Simulation summary

SevenNet-0 (machine-learned potential) gives tetragonal HfSi4Ge5 [I-4m2] (remark: without LO-TO splitting) a highest optical phonon frequency at Γ of 348 cm^-1.
PW91 predicts that Li2TaNbO6 [R-3] (remark: without LO-TO splitting) has a highest optical phonon frequency at Γ of 874 cm^-1.
PBEsol gives tetragonal AgTlI2 [I4/mcm] (-1% (001) biaxial strain) (remark: without LO-TO splitting) a highest optical phonon frequency at Γ of 139 cm^-1.
SevenNet-0 (machine-learned potential) predicts that BeMg3Hg3Te7 [R3m] (remark: without LO-TO splitting) has a highest optical phonon frequency at Γ of 441 cm^-1.
PET-OMAD-S (machine-learned potential) predicts that orthorhombic In4TeSe2S [Fmm2] (remark: without LO-TO splitting) has a highest optical phonon frequency at Γ of 283 cm^-1.
PBE gives tetragonal Sc2InN3 [I4/mmm] (-1.5% (001) biaxial strain) (remark: without LO-TO splitting) a highest optical phonon frequency at Γ of 550 cm^-1.
PET-OMat-S (machine-learned potential) gives a free-standing 2D crystal of nickel(II) iodide (NiI2) (remark: not the ground state; without LO-TO splitting) a highest optical phonon frequency at Γ of 159 cm^-1.
LDA gives cubic MoPtSi [F-43m] (remark: without LO-TO splitting) a highest optical phonon frequency at Γ of 263 cm^-1.
SevenNet-0 (machine-learned potential) gives tetragonal Sr2HfNbO6 [P4/mmm] (remark: without LO-TO splitting) a highest optical phonon frequency at Γ of 679 cm^-1.
PET-OMAD-S (machine-learned potential) predicts that rhombohedral HgPbSTe [R3m] (remark: without LO-TO splitting) has a highest optical phonon frequency at Γ of 174 cm^-1.
PBE predicts that orthorhombic Li2PdO2 [Immm] (remark: without LO-TO splitting) has a highest optical phonon frequency at Γ of 594 cm^-1.
GFN1-xTB (tight binding) gives a sheet of WS2 (+3.2% uniaxial strain in its plane, at right angles to a shortest lattice vector) (remark: without LO-TO splitting) a highest optical phonon frequency at Γ of 442 cm^-1.